Calculated properties

perovskite-phase CaTiO3 with 2 gadolinium substituted for calcium and 1 calcium vacancy for every 8 formula units, min-energy config. found, stress = 0, SG Pm by r2SCAN+rVV10 (remark: not checked against measurements) => average distance from Gd to its bonded neighbors 2.405 Å, minimum bond length around Gd 2.292 Å, effective number of neighbours coordinating gadolinium 7.8, greatest distance of any Gd atom from its ideal site 0.34 Å, average distance from Ca to its bonded neighbors 2.455 Å, minimum bond length around Ca 2.290 Å